First-principles data

Calculations on Rh7Bi4S4 in C2/m, no. 12 with r²SCAN yield an elastic constant (C44) of 18.0 GPa, an elastic constant (C55) of 48.2 GPa, an elastic constant (C66) of 27.5 GPa, an elastic constant (C15) of -8.1 GPa, an elastic constant (C25) of -4.7 GPa and an elastic constant (C35) of -19.0 GPa.
Calculations on Y6CS2 in C2/m, no. 12 with r²SCAN+rVV10 yield an elastic constant (C11) of 84.9 GPa, an elastic constant (C12) of 39.3 GPa, an elastic constant (C13) of 57.9 GPa, an elastic constant (C22) of 128 GPa, an elastic constant (C23) of 32.5 GPa and an elastic constant (C33) of 96.6 GPa.
With r²SCAN, we obtain for YMg11Pd in C2/m, no. 12 an elastic constant (C11) of 90.6 GPa, an elastic constant (C12) of 25.0 GPa, an elastic constant (C13) of 22.2 GPa, an elastic constant (C22) of 76.5 GPa, an elastic constant (C23) of 40.4 GPa and an elastic constant (C33) of 81.2 GPa.
With r²SCAN, we obtain for BaCaLa2Ru in P4/mmm, no. 123 an elastic constant (C11) of 65.4 GPa, an elastic constant (C12) of 29.5 GPa, an elastic constant (C13) of 15.9 GPa, an elastic constant (C33) of 49.6 GPa, an elastic constant (C44) of 13.1 GPa and an elastic constant (C66) of 22.4 GPa.